Calculated properties

Crystal; Space group; System; Theory; Remark; Result
intermetallic NiIn3; #136; -; HSE; -; theoretical E_gap 0.00 eV
InSb (indium monoantimonide); #63; gallium incorporated on the indium sublattice (site 1 of 2), with 16.7% gallium; HSE; -; electronic DOS in a window of about ±0.4 eV centered on the Fermi energy 0.300 states/eV per atom
scandium titanium boride (Sc2TiB6); #191; (10-10) surface, d_slab = 9.3 Å; HSE; doubtful: it includes the strain energy of another functional's geometry; E_surf 3.20 J/m^2
AsB4P2Sb(11-20) surface; #160; d_slab = 6.7 Å; GGA-PBEsol; -; E_surf 1.47 J/m^2
intermetallic Sr6RhGa2(10-10) surface; #189; d_slab = 15.3 Å; HSE; -; work function 2.42 eV
PbSe2; I4/mcm; Er substituting for Pb, 1 in 8; r²SCAN; doubtful; "net spin magnetization integrated over the cell 2.848 μ_B; highest spin moment of any atom 2.666 μ_B"
PtCu2; P-3m1; (11-20) surface, 5.3 Å film; r²SCAN; -; electronic DOS in a window of about ±0.2 eV centered on the Fermi energy 0.360 states/eV per atom
Hf2N2O; #139; phosphorus incorporated on the oxygen sublattice, 1-in-5 replacement; r²SCAN; -; "lattice constant a 3.969 Å; c lattice constant 11.18 Å; mean dopant–neighbour distance over the 2 closest atoms 2.419 Å; volumetric strain based on volume per atom 2.718 %"